Simulation summary

gas-phase dissociation ZnEt2(thf)⁺ → ZnEt2 + THF⁺, thf: tetrahydrofuran by ωB97M-V//ωB97X-D3(BJ) (remark: not checked against measurements) -> dissociation energy at 0 K 2.39 eV
gas-phase dissociation As(OMe)3⁺ → As(OMe)2⁺ + OCH3 by ωB97M-V//ωB97X-D3(BJ) (remark: not checked against measurements) -> dissociation energy at 0 K 1.17 eV
the gas-phase dissociation AlMe2(iBu)⁺ → AlMe(iBu)⁺ + CH3 by ωB97M-V//ωB97X-D3(BJ) (remark: not checked against measurements) -> dissociation energy at 0 K 1.06 eV
gas-phase reaction HfCl3(OH)⁻ → HfCl3 + OH⁻ by ωB97M-V//ωB97X-D3(BJ) (remark: not checked against measurements) -> dissociation energy at 0 K 4.74 eV